rev-vdW-DF2//r²SCAN+rVV10 predicts that the reaction Ti* + CH3COOH(g) → Ti(CH3COO)* + H* (on O) at a top Ti atom (originally bonded to 5 O) on bare anatase TiO₂(101) (cell area 1.55 nm²) (remark: not checked against measurements) has an energy of reaction for ligand uptake of -1.18 eV.